Calculated properties

HSE06 on r2SCAN geometries predicts that an O atom (bonded to 3 Ga at 1.89 to 1.97 Å) in non-crystalline Ga2O3 (defect-free, melt-quenched sample 6) (remark: such values missed their lab check; a learned potential made the glass) has a quadrupole coupling C_Q of ¹⁷O of 4.88 MHz. HSE06 on r2SCAN geometries predicts that an O atom (bonded to 1 Ga and 2 Zn; 1.72 Å from the defect) at interstitial H (charge -1; as a hydroxyl; nearest metals Ga at 2.4 Å, Ga at 2.5 Å, Zn at 2.8 Å, Ga at 2.8 Å and Zn at 3.3 Å) in a-Ga-Zn-O (cation ratio Ga:Zn = 1:2) (remark: such values missed their lab check; a learned potential made the glass; it may ionize in a larger cell; metals trap two of the electrons, and in HSE06 such forms are almost never as stable as charge +1; includes a lasting rearrangement of the glass; the sign means little, as η is near 1) has a quadrupole coupling C_Q of ¹⁷O of -2.89 MHz. r²SCAN predicts that an O atom (bonded to 4 In; 2.58 Å from the defect) at an O vacancy (charge 0; the missing O was bonded to 2 In and 1 Ga; nearest metals In at 1.7 Å, Ga at 1.9 Å, In at 2.4 Å, In at 3.4 Å and In at 3.4 Å) in a-In-Ga-O (cation ratio In:Ga = 2:1) (remark: such values missed their lab check; a learned potential made the glass; it may ionize in a larger cell; the sign means little, as η is near 1) has a quadrupole coupling C_Q of ¹⁷O of 2.41 MHz and a field-gradient asymmetry η of 0.91. r²SCAN gives an O atom (bonded to 1 In and 2 Ga; 3.32 Å from the defect) at an O vacancy (charge +2; the missing O was bonded to 1 In, 2 Ga and 1 Zn; nearest metals In at 2.2 Å, Ga at 2.3 Å, Ga at 2.3 Å, Zn at 2.4 Å and Ga at 3.2 Å) in amorphous oxide with a metal composition of In:Ga:Zn = 1:2:1 (remark: such values missed their lab check; a learned potential made the glass; includes a lasting rearrangement of the glass; the sign means little, as η is near 1) a quadrupole coupling C_Q of ¹⁷O of 3.81 MHz and a field-gradient asymmetry η of 0.91.